First-principles data

r2SCAN meta-GGA predicts that VCrPt2 in P4/mmm (remark: doubtful: the run may have ended in a false, metastable or unconverged electronic or spin state) has a net magnetic moment of 0.83 μB per atom.

LAK predicts that Ca2FeBiO6 in C2/m (remark: not the ground state) has a largest spin moment on one atom of 4.127 μB.

r2SCAN-L predicts that Sc2Pd2Pb in P4/mbm (biaxially strained by +3% in the (110) plane) has a calculated band gap of 0.00 eV.

PET-OMat-S (machine-learned potential) predicts that Al8PAs5Sb2 in R3m has an elastic constant C44 of 32.54 GPa, a Poisson's ratio (Hill average) of 0.257, a Vickers hardness (empirical estimate) of 5.523 GPa, a longitudinal speed of sound in a polycrystal of 5.553 km/s, a transverse speed of sound in a polycrystal of 3.176 km/s and an elastic Debye temperature of 360.5 K.

r2SCAN meta-GGA predicts that Sr8RuIrO12 in R-3 has a lattice constant a of 9.753 Å, a lattice constant c of 11.94 Å, a density of 6.007 g/cm³ and a mean distance to the nearest neighbour of 2.232 Å.

r2SCAN meta-GGA predicts that YRuH6 in C2/m has a formation energy of -0.21 eV per atom.

AM05 gives CaPdSn6 in P4/mmm a volume of 27.6 Å³ per atom.

r2SCAN meta-GGA predicts that Zr2Ag2Mg3Sn in Fmmm has a volume of 20.4 Å³ per atom.